With r2SCAN meta-GGA, we obtain for tetragonal Cu4Ge (space group No. 125) a ΔHf of 0.16 eV per atom.